{"formula": "Zr2Cu on diamond(111)", "xc": "r²SCAN with HSE06 band edges", "remark": "this method failed its lab check", "φ_Bn [eV]": 3.90, "φ_Bp [eV]": 1.40}
{"formula": "SiGe(110)/Yb interface", "xc": "r²SCAN with HSE06 band edges", "φ_Bn [eV]": 0.69, "φ_Bp [eV]": 0.35}
{"formula": "SiGe3/amorphous La0.6Zr0.4O1.7 interface", "xc": "r²SCAN with hybrid band edges", "remark": "a learned potential made the glass; this method failed its lab check", "CBO (barrier for electrons) [eV]": 2.551, "VBO (barrier for holes) [eV]": 2.181}
{"formula": "Im-3m V(100) on Fd-3m ZnGa2O4(100)", "xc": "r²SCAN+rVV10 with HSE06 band edges", "remark": "this method failed a lab check: a barrier's change between two metals on one substrate", "φ_Bn [eV]": 0.65, "φ_Bp [eV]": 3.77}
{"formula": "Si(111)/Ti3AlC2 interface", "xc": "r²SCAN with HSE06 band edges", "remark": "this method failed its lab check", "φ_Bn [eV]": 0.36, "φ_Bp [eV]": 0.76}
{"formula": "cubic Nb(110) on cubic ThNiSn(110)", "xc": "r²SCAN+rVV10 with HSE06 band edges", "remark": "this method failed a lab check: a barrier's change between two metals on one substrate", "φ_Bn [eV]": -0.07, "φ_Bp [eV]": 0.30}
{"formula": "GaAs/amorphous Hf0.8Al0.2O1.9 interface", "xc": "r²SCAN with hybrid band edges", "remark": "a learned potential made the glass; this method failed its lab check", "CBO (barrier for electrons) [eV]": 2.229, "VBO (barrier for holes) [eV]": 2.929}
{"formula": "cubic InTe(111) on trigonal SnSe2(0001)", "xc": "r²SCAN+rVV10 with HSE06 band edges", "remark": "this method failed a lab check: a barrier's change between two metals on one substrate", "φ_Bn [eV]": 0.14, "φ_Bp [eV]": 1.13}
{"formula": "WSi2 on 6H-SiC(0001)", "xc": "r²SCAN with HSE06 band edges", "remark": "this method failed its lab check", "φ_Bn [eV]": 1.65, "φ_Bp [eV]": 1.26}
{"formula": "orthorhombic CuSe2(101) on tetragonal HfSiO4(100)", "xc": "r²SCAN+rVV10 with HSE06 band edges", "remark": "this method failed a lab check: a barrier's change between two metals on one substrate", "φ_Bn [eV]": 3.57, "φ_Bp [eV]": 3.72}
{"formula": "monolayer MoSi2N4 on Mo(111)", "xc": "r²SCAN+rVV10 with HSE06 band edges", "remark": "this method failed a lab check: a barrier's change between two contacts, against spectra", "φ_Bn [eV]": -0.013, "φ_Bp [eV]": 2.39}
{"formula": "ZnO(0001)/PdPb2 interface", "xc": "r²SCAN with HSE06 band edges", "remark": "this method failed its lab check", "φ_Bn [eV]": -0.37, "φ_Bp [eV]": 2.87}